DFT results

* 4H-PbI2 (space group P63mc), sheet, 3 layers: LDA ionization potential (IP) 6.13 eV
* GaAlB2N4 (space group Cm), (010) surface, 7.1 Å film: PBE computed band gap 2.13 eV
* BiSbSe<sub>2</sub>Br<sub>2</sub> (space group P2<sub>1</sub>/m), arsenic incorporated on the selenium sublattice (AsSe) (next to 3 Sb), substituted fraction x = 1/8: r2SCAN+D3(BJ) (remark: doubtful: it includes the strain energy of another functional's geometry) substitution energy 1.59 eV
* Al<sub>2</sub>Ga<sub>3</sub>ScN<sub>6</sub> (space group Cm), carbon incorporated on the nitrogen sublattice (CN) (next to 2 Ga and 2 Sc), 8.33% C-doped: HSE06 computed HOMO-LUMO gap 1.795 eV, total spin magnetic moment of the cell 1 μ_B, largest atomic spin magnetic moment 0.384 μ_B
* AlCl3 (space group C2/m), 2D sheet, 2 ML: HSE06@PBE computed E<sub>g</sub> (direct) 6.926 eV
* HfTa2Si6 (space group C222), (001) surface, 13.3 Å film: PBE electronic density of states near the Fermi level (within about 0.2 eV) 0.447 states/eV per atom
* B1 indium mononitride, (001) slab, 11.6 Å thick film: r2SCAN (remark: doubtful) electronic density of states near the Fermi level (within about 0.2 eV) 0.024 states/eV per atom
* ordered Mg<sub>0.5</sub>Cd<sub>0.5</sub>ClBr (space group Cm), ultrathin sheet, 2-layer-thick film: PBE+D3(BJ) cleavage energy E<sub>cl</sub> 0.20 J/m^2